Simulation summary

Br-for-OH exchanged (0.9 nm⁻²) reconstructed amorphous InGaZnO$_4$ with OH, recoil ejection of Br from the surface, topmost Br, bonded to 1 surface In atom, initial velocity along the outward normal, 1.16 nm² supercell, T = 0 K by r2SCAN+rVV10 on r2SCAN geometries (remark: not checked against measurements; a learned potential made the glass) => frozen-atom removal energy (to take neutral Br far away with every atom frozen) 4.00 eV
N_O point defect close to the interface of amorphous Al$_2$O$_3$ on amorphous InGaZn$_4$O$_7$, 0.3 Å from interface 1 on the amorphous Al$_2$O$_3$ side by HSE06 (remark: one site in one model; a metastable level; the glass itself may hold the carrier; includes a wider rearrangement of the stack; this method missed its lab check) => transition level above valence band of amorphous InGaZn4O7 (+3/+2) 0.67 eV
*HfHF → *HfH + *F on the Hf/N-terminated HfN(100) facet by r2SCAN+rVV10//rev-vdW-DF2 (remark: the same calculation in rev-vdW-DF2 missed its lab check) => activation barrier from the adsorbed reactant 1.58 eV
gas-phase reaction Mo(N(CH3)2)4 + cyclo[NHSiH2NHSiH2] → Mo(NHSiH2NHSiH2N(CH3)2)(N(CH3)2)3, second reactant: a molecular model of a silazane ring of two Si; surface modeled: silicon nitride by PW6B95-D3(BJ) on a saddle from the learned potential OrbMol-v2 (remark: not checked against measurements; DFT didn't confirm this saddle; a structure keeps a stray imaginary mode) => transition-state electronic energy relative to the separated reactants (singlet path, step 2 of 2) -56.2 kJ/mol
Ag diffusion along the Σ11 (113)[1-10] symmetric tilt grain boundary in fcc Rh by RPBE (remark: the same calculation in r2SCAN missed its lab check) => migration barrier of the pair of substitutional Ag and a vacancy on Rh sites (along [1-10]) 1.21 eV, migration barrier of the pair of substitutional Ag and a vacancy on Rh sites (along [33-2]) 1.90 eV
reaction Sc(cyclo[CCHCHCHCH])* → Sc* + cyclo[CCHCHCHCH]* on Sc/Si-terminated ScSi(010) (axes c < a < b) by rev-vdW-DF2 (remark: this method puts whole depositions too far uphill) => reaction energy (each species adsorbed separately) 1.41 eV
isolated Pt adatom at a close-packed step of the Pt(100) surface by transition-state theory on PBEsol with r2SCAN+rVV10's prefactor (remark: the same calculation in r2SCAN+rVV10 missed its lab check on barriers) => rate per path of descending the step by a hop (25 °C) 4.6e-10 s⁻¹, rate per path of descending the step by a hop (100 °C) 1.1e-05 s⁻¹, rate per path of descending the step by a hop (250 °C) 1.0 s⁻¹, rate per path of descending the step by a hop (400 °C) 570 s⁻¹
a-InGaO (In:Ga = 1:2), Ga atom (bonded to 5 O; 3.92 Å from the defect) at an O vacancy (charge 0; the missing O was bonded to 2 In and 1 Ga; nearest metals In at 1.8 Å, Ga at 1.8 Å, In at 2.5 Å, Ga at 3.6 Å and Ga at 3.6 Å) by r2SCAN (remark: such values missed their lab check; a learned potential made the glass) => quadrupole coupling C_Q of ⁷¹Ga 16.6 MHz, field-gradient asymmetry η 0.07
reaction of aqueous HF$_2$⁻ with the B(NH$_2$)$_2$–NHB(NH$_2$)$_2$ cluster (BN model) breaking the B–N bond, with 3 extra explicit water molecules and 1 M etchant, via an associative route by ωB97M-V/C-PCM//B3LYP-D4 (remark: this method missed its lab check; the change with temperature is unreliable) => log10 of the Eyring rate per bond in s⁻¹ (80 °C, 1 mol/L of etchant) -0.4
the gas-phase silylation Ir(EtCp)(CO)2 + SiH4 → Ir(SiH3)(CO)2 + EtCpH, EtCpH: 1-ethylcyclopentadiene by ωB97M-V//ωB97X-D3(BJ) (remark: not checked against measurements) => transition-state enthalpy at 298 K (relative to the separated reactants, singlet path, step 1 of 2) 113.6 kJ/mol
4H-SiC (space group P63mc), B on C's site next to Cl on C's site, 4H polytype, charge 0, on the C site with 4 Si at 1.88 to 1.90 Å and the C site with 4 Si at 1.89 Å, atom: Cl with 4 Si at 2.22 to 2.60 Å, part of the defect by r2SCAN ΔSCF (remark: such values missed their lab check, which had only other elements) => core-level Cl 2p binding-energy shift (relative to Cl on C's site at charge +3) -1.65 eV, initial-state part of the Cl 2p shift (relative to Cl on C's site at charge +3) -1.66 eV, final-state (screening) part of the Cl 2p shift (relative to Cl on C's site at charge +3) 0.01 eV
BAs (F-43m) with Si on 1.56% of the B sites (5.7×10²⁰ cm⁻³), periodic array of neutral dopants, at the undoped r2SCAN lattice, no spin-orbit coupling by LAK on r2SCAN geometries (remark: not checked against measurements) => Fermi level above the conduction band edge (undoped host with as many electrons in rigid bands) 0.193 eV, density of states at the Fermi level (undoped host with as many electrons in rigid bands) 4.7e+21 per eV per cm³
CH3OH adsorbed on Mo(110) precovered with 5.3 Cl per nm², 1.12 nm² cell by rev-vdW-DF2 (remark: this method missed its lab check on clean surfaces) => adsorption energy (negative if bound) -0.67 eV, change in adsorption energy from the clean surface (positive if weaker) 0.17 eV
antipolar orthorhombic (Pbca) ZrO2 with Ge on 3.12% of the cation sites and Ti on 3.12% of the cation sites, stress-free, one quasi-random Zr30GeTiO64 cell by HSE06 on r2SCAN+rVV10 geometries (remark: not checked against measurements) => calculated band gap (counting any defect levels) 4.67 eV
a-InZnO (In:Zn = 1:2), In atom (bonded to 5 O; to 4 O without the defect; 3.84 Å from the defect) at an O vacancy (charge +2; the missing O was bonded to 1 In and 3 Zn; nearest metals Zn at 1.6 Å, Zn at 2.2 Å, Zn at 2.2 Å, In at 3.2 Å and In at 3.3 Å) by LAK on r2SCAN geometries (remark: such values missed their lab check, which had only other elements; a learned potential made the glass; includes a lasting rearrangement of the glass) => quadrupole coupling C_Q of ¹¹⁵In -205 MHz
reaction Sc(N(CH$_3$)$_2$)3(g) + Si$_2$H$_6$(g) → Sc(N(CH$_3$)$_2$)2(SiH$_3$)(g) + SiH$_3$N(CH$_3$)$_2$(g) by ωB97X-D3(BJ) => Sc-N distance (reacting bond in the first reactant) 2.00 Å, Sc-N Mayer bond order (reacting bond in the first reactant) 0.88, Hirshfeld charge on the Sc in the first reactant 0.68 e, Si-Si distance (reacting bond in the second reactant) 2.33 Å, Si-Si Mayer bond order (reacting bond in the second reactant) 0.95, Hirshfeld charge on the Si at the reaction site in the second reactant 0.2 e